First-principles data

the reaction Ru(chd)(CO)3* → Ru(chd)(CO)2* + CO* on Ru(0001) precovered with 3.8 CO per nm² (1.59 nm² cell, chd: 1,3-cyclohexadiene) was studied in harmonic transition-state theory on rev-vdW-DF2 (remark: this method missed its lab check on clean surfaces' barriers; may be too fast, as any rise to the separated fragments isn't counted), where its log10 of the forward rate constant in s⁻¹ (200 °C) equals 12.2, its log10 of the forward rate constant in s⁻¹ (300 °C) equals 12.5, its log10 of the forward rate constant in s⁻¹ (400 °C) equals 12.7 and its log10 of the reaction probability per collision from the gas (300 °C, if the layer doesn't block it) equals 0.0.
Within harmonic transition-state theory on optB88-vdW//rev-vdW-DF2, the reaction Ru(cyclo[CCHCHCHCHCH])(chd)* → Ru(chd)* + cyclo[CCHCHCHCHCH]* on Al/Ru-terminated RuAl(110) (chd: 1,3-cyclohexadiene) (remark: the same calculation in rev-vdW-DF2 missed its lab check on barriers; an adsorbate's ring lies on the surface, and has nearly left its metal) is found to have a log10 of the forward rate constant in s⁻¹ (200 °C) of -0.7, a log10 of the forward rate constant in s⁻¹ (300 °C) of 1.7 and a log10 of the forward rate constant in s⁻¹ (400 °C) of 3.4.
the reaction Al(C2H5)2(acac)* → Al(C2H5)2* + acac* on Al/Cu-terminated η2-CuAl(001) (axes b < c < a) (acac: acetylacetonate) was studied in harmonic transition-state theory on RPBE//rev-vdW-DF2 (remark: no saddle, and the path may rise further), where its log10 of the forward rate constant in s⁻¹ (200 °C) equals 2.1, its log10 of the forward rate constant in s⁻¹ (300 °C) equals 4.2, its log10 of the forward rate constant in s⁻¹ (400 °C) equals 5.7, its log10 of the backward rate constant in s⁻¹ (300 °C, per site at unit coverages) equals 4.5 and its log10 of the reaction probability per collision from the gas (300 °C) equals -14.2.
Within harmonic transition-state theory on rev-vdW-DF2, SiH3Cl* dissociation to SiH2Cl* and H* on CH3CH(CH3)O-precovered (4.4 nm⁻²), Si-terminated C54-TiSi2(111) (simulation cell of 1.36 nm² in the surface plane) (remark: this method missed its lab check on clean surfaces' barriers; the surface itself rearranges; the layer rearranges into a lower form than its reference; an adsorbed state may be short-lived; the layer has a lower arrangement that the search missed; counts from the reactant's rearranged layer; the top may be too high, as its layer is in a higher form than the reactant's; the search may have missed a lower arrangement of the layer) is found to have a log10 of the forward rate constant in s⁻¹ (200 °C) of 6.1, a log10 of the forward rate constant in s⁻¹ (300 °C) of 6.9 and a log10 of the forward rate constant in s⁻¹ (400 °C) of 7.4.
the decomposition of RhCl2* to RhCl* + Cl* over Al/Rh-terminated RhAl(110) in the presence of coadsorbed CH (7.9 nm⁻²) (simulation cell of 1.01 nm² in the surface plane) was studied in harmonic transition-state theory on rev-vdW-DF2 (remark: this method missed its lab check on clean surfaces' barriers; the surface itself rearranges; the barrier may be too high, as the path starts above the reactants' lowest state; the saddle has no imaginary mode on a rigid slab; the layer rearranges into a higher form than its reference, and a lower one may exist; the search may have missed a lower arrangement of the layer; the barrier may be too low, as DFT didn't follow the whole path), where its log10 of the forward rate constant in s⁻¹ (200 °C) equals -2.9, its log10 of the forward rate constant in s⁻¹ (300 °C) equals -0.2, its log10 of the forward rate constant in s⁻¹ (400 °C) equals 1.7 and its log10 of the backward rate constant in s⁻¹ (300 °C, per site at unit coverages) equals 2.4.
Within harmonic transition-state theory on RPBE//rev-vdW-DF2, the reaction TaHCp2(NH)* → TaHCp2* + NH* on N-terminated ε-TaN(10-11) is found to have a log10 of the forward rate constant in s⁻¹ (200 °C) of 6.8, a log10 of the forward rate constant in s⁻¹ (300 °C) of 7.9 and a log10 of the forward rate constant in s⁻¹ (400 °C) of 8.7.
the reaction iPr-amd* → CH3CH(CH3)NC(CH3)NC(CH3)CH3* + H* on Al/Cu-terminated θ-CuAl2(101) (iPr-amd: N,N'-diisopropylacetamidinate) was studied in harmonic transition-state theory on optB88-vdW//rev-vdW-DF2 (remark: the same calculation in rev-vdW-DF2 missed its lab check on barriers; the barrier may be too low, as DFT didn't follow the whole path), where its log10 of the forward rate constant in s⁻¹ (200 °C) equals -0.7, its log10 of the forward rate constant in s⁻¹ (300 °C) equals 1.7, its log10 of the forward rate constant in s⁻¹ (400 °C) equals 3.3 and its log10 of the backward rate constant in s⁻¹ (300 °C, per site at unit coverages) equals 4.0.
Within harmonic transition-state theory on r2SCAN+rVV10//rev-vdW-DF2, *CH3OH → *CH3O + *H on (CH3)3CN*-precovered Mo(321), 3.0 (CH3)3CN* nm⁻² (simulation cell of 1.67 nm² in the surface plane) (remark: the same calculation in rev-vdW-DF2 missed its lab check on clean surfaces' barriers; the layer has a lower arrangement that the search missed; the search may have missed a lower arrangement of the layer) is found to have a log10 of the forward rate constant in s⁻¹ (200 °C) of 11.4, a log10 of the forward rate constant in s⁻¹ (300 °C) of 11.7, a log10 of the forward rate constant in s⁻¹ (400 °C) of 12.0 and a log10 of the backward rate constant in s⁻¹ (300 °C, per site at unit coverages) of -6.1.
the reaction Al(N(CH3)2)2(dmap)* → Al(N(CH3)2)(dmap)* + N(CH3)2* on Al-terminated Ni2Al3(10-11) (dmap: 1-dimethylamino-2-propoxide) was studied in harmonic transition-state theory on r2SCAN+rVV10//rev-vdW-DF2 (remark: the same calculation in rev-vdW-DF2 missed its lab check on barriers; the barrier may be far too high, as the path may not begin at the reactant's lowest pose), where its log10 of the forward rate constant in s⁻¹ (200 °C) equals 1.1, its log10 of the forward rate constant in s⁻¹ (300 °C) equals 3.1, its log10 of the forward rate constant in s⁻¹ (400 °C) equals 4.5, its log10 of the backward rate constant in s⁻¹ (300 °C, per site at unit coverages) equals -0.9 and its log10 of the reaction probability per collision from the gas (300 °C) equals 0.0.
Within harmonic transition-state theory on optB88-vdW//rev-vdW-DF2, the reaction EtCpH* → (EtCp)* + H* on Al-terminated NiAl(100) (EtCpH: 1-ethylcyclopentadiene) (remark: the same calculation in rev-vdW-DF2 missed its lab check on barriers) is found to have a log10 of the forward rate constant in s⁻¹ (200 °C) of 4.2, a log10 of the forward rate constant in s⁻¹ (300 °C) of 6.0, a log10 of the forward rate constant in s⁻¹ (400 °C) of 7.2, a log10 of the backward rate constant in s⁻¹ (300 °C, per site at unit coverages) of 1.9 and a log10 of the reaction probability per collision from the gas (300 °C) of 0.0.
Within harmonic transition-state theory on rev-vdW-DF2, the surface reaction TiF4* + SiCl3* ⟶ TiF3* + SiCl3F* on the Si/Ti-terminated Ti5Si3(0001) slab (remark: this method missed its lab check on barriers; the program warned about an electronic state; the barrier may be too low, as DFT didn't follow the whole path; a much lower path may exist) is found to have a log10 of the forward rate constant in s⁻¹ (200 °C, per site at unit coverages) of -3.3, a log10 of the forward rate constant in s⁻¹ (300 °C, per site at unit coverages) of -0.5, a log10 of the forward rate constant in s⁻¹ (400 °C, per site at unit coverages) of 1.6 and a log10 of the backward rate constant in s⁻¹ (300 °C, per site at unit coverages) of 3.3.
the reaction Ni(CH2CHCH2)(Cp)* → Ni(CH2CCH2)(Cp)* + H* on Si-terminated NiSi2(111) precovered with 5.2 CH3 per nm² (simulation cell of 1.15 nm² in the surface plane) was studied in harmonic transition-state theory on rev-vdW-DF2 (remark: this method missed its lab check on clean surfaces' barriers; DFT didn't follow the whole path; may be too fast, as any rise to the separated fragments isn't counted), where its log10 of the forward rate constant in s⁻¹ (200 °C) equals -3.8, its log10 of the forward rate constant in s⁻¹ (300 °C) equals -0.7, its log10 of the forward rate constant in s⁻¹ (400 °C) equals 1.5 and its log10 of the reaction probability per collision from the gas (300 °C, if the layer doesn't block it) equals -14.1.
the reaction AlH(CH3)2* → Al(CH3)2* + H* on Al-terminated γ-TiAl(110) precovered with 3.7 CH3CH(CH3)O per nm² (simulation cell of 1.37 nm² in the surface plane) was studied in harmonic transition-state theory on optB88-vdW//rev-vdW-DF2 (remark: the same calculation in rev-vdW-DF2 missed its lab check on clean surfaces' barriers; an adsorbed state may be short-lived; the layer rearranges into a higher form than its reference, and a lower one may exist; the search may have missed a lower arrangement of the layer; the barrier may be far too high, as the top wasn't joined to the reactant; no saddle, as the path falls straight to the products; further bonds break past the saddle), where its log10 of the forward rate constant in s⁻¹ (200 °C) equals 5.6, its log10 of the forward rate constant in s⁻¹ (300 °C) equals 6.8 and its log10 of the forward rate constant in s⁻¹ (400 °C) equals 7.7.
the SiCl3–Cl bond-breaking step SiCl4* → SiCl3* + Cl* on Si-terminated Mo3Si(110) with 3.7 PF3 nm⁻² preadsorbed (simulation cell of 1.35 nm² in the surface plane) was studied in harmonic transition-state theory on r2SCAN+rVV10//rev-vdW-DF2 (remark: the same calculation in rev-vdW-DF2 missed its lab check on clean surfaces' barriers; a lower path may have been missed; DFT didn't follow the whole path; may be too fast, as any rise to the separated fragments isn't counted), where its log10 of the forward rate constant in s⁻¹ (200 °C) equals 2.4, its log10 of the forward rate constant in s⁻¹ (300 °C) equals 4.0, its log10 of the forward rate constant in s⁻¹ (400 °C) equals 5.2 and its log10 of the reaction probability per collision from the gas (300 °C, if the layer doesn't block it) equals -7.1.
Within harmonic transition-state theory on r2SCAN+rVV10//rev-vdW-DF2, the surface reaction CF(a) → C(a) + F(a) on the Pt(111) facet (remark: the same calculation in rev-vdW-DF2 missed its lab check on barriers) is found to have a log10 of the forward rate constant in s⁻¹ (200 °C) of -5.5, a log10 of the forward rate constant in s⁻¹ (300 °C) of -2.2, a log10 of the forward rate constant in s⁻¹ (400 °C) of 0.1 and a log10 of the backward rate constant in s⁻¹ (300 °C, per site at unit coverages) of 5.7.
the reaction CoH(PF3)2* → CoH(PF3)* + PF3* on Co/Si-terminated CoSi2(110) was studied in harmonic transition-state theory on optB88-vdW//rev-vdW-DF2 (remark: the same calculation in rev-vdW-DF2 missed its lab check on barriers), where its log10 of the forward rate constant in s⁻¹ (200 °C) equals 5.3, its log10 of the forward rate constant in s⁻¹ (300 °C) equals 6.6, its log10 of the forward rate constant in s⁻¹ (400 °C) equals 7.6 and its log10 of the backward rate constant in s⁻¹ (300 °C, per site at unit coverages) equals -0.2.